Within mBJ, CdFeC2O6 (R-3) (on the lattice of CaCdC2O6) is found to have a largest local magnetic moment (spin contribution) of 3.780 μ_B. rhombohedral CdMnSe<sub>2</sub> (cadmium manganese selenide) (R3m, no. 160) was studied in PBEsol (remark: not the ground state), where its largest local magnetic moment (spin contribution) equals 4.284 μ_B, its Voigt–Reuss–Hill shear modulus equals 12.33 GPa, its aggregate Young's modulus Y (VRH) equals 34.44 GPa, its second-order elastic constant C<sub>11</sub> equals 78.19 GPa, its second-order elastic constant C<sub>12</sub> equals 49.08 GPa and its second-order elastic constant C<sub>13</sub> equals 42.21 GPa. Within PBE, trigonal Mn<sub>17</sub>Ag<sub>3</sub>Sn<sub>3</sub>Sb<sub>3</sub> (manganese silver tin antimonide) (P31m, no. 157) is found to have a largest local magnetic moment (spin contribution) of 3.270 μ_B. monoclinic AgCrO<sub>2</sub> (silver chromite) (C2/m, no. 12) was studied in PBE+U, where its largest local magnetic moment (spin contribution) equals 2.811 μ_B. rhombohedral Ba<sub>4</sub>VO<sub>6</sub> (barium vanadium oxide) (R-3c, no. 167) was studied in r2SCAN, where its largest local magnetic moment (spin contribution) equals 0.960 μ_B. Within PBEsol, tetragonal Mn<sub>2</sub>Na<sub>2</sub>AsSb (P4mm, no. 99) is found to have a largest local magnetic moment (spin contribution) of 3.442 μ_B. LiMnNbO4 (P4322) was studied in PBE, where its largest local magnetic moment (spin contribution) equals 4.402 μ_B. A 2D slab of ScFeCl<sub>6</sub> (scandium iron chloride) (biaxially strained in plane by +1%) was studied in HSE06, where its largest local magnetic moment (spin contribution) equals 4.081 μ_B.